Calculated properties

Q: What does RPBE give for In on Ge's site next to interstitial Li in diamond-cubic Ge [Fd-3m] (at the measured lattice, charge 0, C3v symmetry, local vibrational mode: the highest of 2, mainly a stretch of In-Li)?
A: The harmonic wavenumber (64-site cell, one k-point) is 384 cm-1.